Computed values

crystal	system	method	remark	log10 of the net rate per site in s⁻¹ at 150 °C, for this reaction in the absence of competing ones	log10 of the net rate per site in s⁻¹ at 250 °C, for this reaction in the absence of competing ones	log10 of the net rate per site in s⁻¹ at 350 °C, for this reaction in the absence of competing ones	log10 of the net rate per site in s⁻¹ at 450 °C, for this reaction in the absence of competing ones
amine-functionalized monoclinic HfO2(001) bearing 3.8 bridging NH2 and 3.8 bridging OH groups per square nanometer	reaction O-H* + Hf(NMe2)4 → O-Hf(NMe2)3* + HNMe2 (Hf(NMe2)4 = tetrakis(dimethylamido)hafnium), 10 Pa gas pressure, 1.06 nm² cell	transition-state theory on ωB97M-V//r2SCAN+rVV10	r2SCAN+rVV10 missed its lab check on sticking probabilities; a lower path may exist; crowded by its periodic images; the slab has a lower form	4.1	4.1	4.0	3.6